| crystal | space group | method | result |
|---|---|---|---|
| Ga₃Co₄Mn | #47 | DFT-r2SCAN | resistivity times mean free path along worst axis 42.4 ×10⁻¹⁶ Ω m²; spin polarisation of current 25 % |
| In₂Y₅Si₂ | #64 | DFT-r2SCAN | resistivity times mean free path along worst axis 47.4 ×10⁻¹⁶ Ω m² |
| Sr2Pd2In3 | C2/m | DFT-r2SCAN | resistivity times mean free path along worst axis 31.8 ×10⁻¹⁶ Ω m² |
| SnNb | #63 | DFT-r2SCAN | resistivity times mean free path along worst axis 69.7 ×10⁻¹⁶ Ω m² |
| Ru₄FeTi₃ | #123 | DFT-r2SCAN | resistivity times mean free path along worst axis 17.9 ×10⁻¹⁶ Ω m²; spin polarisation of current 5 % |
| Y6Ag5In | Cmmm | DFT-r2SCAN | resistivity times mean free path along worst axis 22.9 ×10⁻¹⁶ Ω m² |
| NbPtTe5 | Cmcm | r2SCAN+rVV10 | resistivity times mean free path along worst axis 270 ×10⁻¹⁶ Ω m² |
| Al₂Sc₄Y | #166 | DFT-r2SCAN | resistivity times mean free path along worst axis 59.6 ×10⁻¹⁶ Ω m² |
| Nb₂FeCaN₄ | #63 | DFT-r2SCAN | resistivity times mean free path along worst axis 139 ×10⁻¹⁶ Ω m² |
| GaRh₃Ni | #63 | DFT-r2SCAN | resistivity times mean free path along worst axis 18.4 ×10⁻¹⁶ Ω m²; spin polarisation of current -6 % |
| Al₉HfSc₂ | #123 | DFT-r2SCAN | resistivity times mean free path along worst axis 17.0 ×10⁻¹⁶ Ω m² |
| Al₃Zn₃Nb₂ | #47 | DFT-r2SCAN | resistivity times mean free path along worst axis 17.6 ×10⁻¹⁶ Ω m² |